Calculated properties

When NH3 adsorbed on Al-terminated Al3Ti(110) is calculated with rev-vdW-DF2 (remark: this method missed its lab check), the adsorption energy (negative if bound) is -0.83 eV.
We ran r²SCAN+rVV10//rev-vdW-DF2 on SiH2I2 adsorbed on Si/Ti-terminated C54-TiSi2(131) (axes a < b < c) (remark: the same calculation in rev-vdW-DF2 missed its lab check; an adsorbate has partly split; some starts fell apart, so it may be short-lived) and found that its adsorption energy (negative if bound) is -2.24 eV and its formation energy (against HI(g), SiH4(g) and H2(g)) is -3.64 eV.
We ran r²SCAN+rVV10//rev-vdW-DF2 on N2H4 adsorbed on the Ru(0001) surface precovered with 9.8 × 10^14 NH/cm² (slab cell with a surface area of 1.02 nm²) (remark: the same calculation in rev-vdW-DF2 missed its lab check on clean surfaces; the layer rearranges into a higher form than its reference, and a lower one may exist) and found that its adsorption energy (negative if bound) is -0.98 eV and its change in adsorption energy from the clean surface (positive if weaker) is 0.93 eV.
When SiH4 on Ni/Si-terminated NiSi(111) with 2.6 preadsorbed Si atoms per nm² (slab cell with a surface area of 1.16 nm²) is calculated with optB88-vdW//rev-vdW-DF2 (remark: the same calculation in rev-vdW-DF2 missed its lab check on clean surfaces), the adsorption energy (negative if bound) is -0.29 eV and the change in adsorption energy from the clean surface (positive if weaker) is 0.02 eV.